DFT results

the reaction Rh(C2H4)2(Cp)* → Rh(cyclo[CCHCHCHCH])(C2H4)2* + H* on Rh(111) precovered with 5.1 H per nm² (1.57 nm² cell) was studied in RPBE//rev-vdW-DF2 (remark: any barrier to entering the layer is left out), where its transition-state level on the energy profile, with the gas-phase reactant as zero equals 0.86 eV.